DFT results

aluminum phosphate (I-4) / MACE-MPA-0 (machine-learned potential) / B$_{0}$: 23 GPa [lab value: AlPO4 (berlinite, P3121): bulk modulus 29.3 GPa (298 K, adiabatic, constant electric field)]
BaCu$_{2}$ (P6/mmm) / LDA / B$_{0}$: 53 GPa
CaRu$_{2}$Zn$_{2}$B (P4/mmm) / PET-OMat-S (machine-learned potential) / B$_{0}$: 111 GPa
CsCaBr2Cl (Cmmm) / MACE-MPA-0+D3(BJ) (machine-learned potential) / B$_{0}$: 22 GPa
Ta$_{2}$Nb$_{2}$Ru (I4/mmm) / GGA-PBEsol / B$_{0}$: 225 GPa
ZrMo$_{2}$N (P4/nmm) / PET-MAD-S 1.6 (machine-learned potential) / B$_{0}$: 218 GPa
ZrRuSi$_{2}$ (R-3m) / HSE / B$_{0}$: 183 GPa
LaAu$_{2}$AgZn$_{2}$ (P-3m1) / MACE-MPA-0 (machine-learned potential) / B$_{0}$: 70 GPa
Sr$_{2}$Rh (Fm-3m) / GGA-PBEsol / B$_{0}$: 35 GPa
Be$_{2}$Mg$_{3}$Se$_{5}$ (R3m) / GGA-PBEsol / B$_{0}$: 56 GPa
PbCdSn$_{2}$TeSe$_{3}$ (Pmmm) / GGA-PBEsol / B$_{0}$: 56 GPa
BaAgZnAs2 (I-4m2) / SevenNet-l3i5 (machine-learned potential) / B$_{0}$: 54 GPa
aluminum niobate (I-4m2) / GGA-PBEsol / B$_{0}$: 185 GPa
Pb$_{7}$S$_{2}$SeTe$_{4}$ (R3m) / PET-MAD-S 1.6 (machine-learned potential) / B$_{0}$: 44 GPa
Ti$_{3}$NbCN$_{3}$ (Pmm2) / GGA-PBEsol / B$_{0}$: 300 GPa
ZrMo$_{2}$SiC$_{4}$ (P3m1) / PET-OMat-S (machine-learned potential) / B$_{0}$: 186 GPa
In$_{2}$Ga$_{4}$AlSb$_{7}$ (Imm2) / PET-OMAD-S+D3(BJ) (machine-learned potential) / B$_{0}$: 51 GPa
Sc3RhIn2 (P4/mmm) / MACE-MPA-0 (machine-learned potential) / B$_{0}$: 72 GPa
KGaH$_{2}$ (Cmcm) / PBEsol0 / B$_{0}$: 22 GPa
LaCoH$_{6}$ (R-3m) / LDA / B$_{0}$: 82 GPa
Na$_{3}$Ba$_{2}$CaP$_{2}$As (Amm2) / GGA-PBEsol / B$_{0}$: 38 GPa
Lu$_{3}$ScC$_{2}$Cl$_{4}$ (Pm) / rVV10 (remark: doubtful: it relaxed to a cell whose proportions differ from the given one's by over 8%) / B$_{0}$: 47 GPa
chalcopyrite silver aluminum selenide / PET-OMAD-S (machine-learned potential) / B$_{0}$: 59 GPa
Si$_{2}$S$_{3}$O (C2) / GGA-PBEsol / B$_{0}$: 29 GPa
Pb$_{4}$SbSe$_{2}$Br (I4/mmm) / PET-OMAD-S (machine-learned potential) / B$_{0}$: 42 GPa
Pt2CoAl (P4/mmm) / MACE-MPA-0 (machine-learned potential) / B$_{0}$: 223 GPa
BeZn$_{4}$Se$_{5}$ (I-4m2) / GGA-PBEsol / B$_{0}$: 68 GPa
LuScCCl$_{2}$ (P2/m) / HSE06+D3(BJ) / B$_{0}$: 53 GPa
ordered Mg$_{0.25}$Zn$_{0.25}$Cd$_{0.5}$Te (Pm) / LDA+U / B$_{0}$: 45 GPa
ordered TiS$_{1.5}$Te$_{0.5}$ (Pmn2$_{1}$) / r2SCAN+rVV10 / B$_{0}$: 31 GPa
monoclinic Cs₂Li₄LaAcAs₄ (#12) / r²SCAN / B$_{0}$: 31 GPa
Cu$_{3}$SbTe$_{4}$ (I-42m) / PET-OMAD-S (machine-learned potential) / B$_{0}$: 55 GPa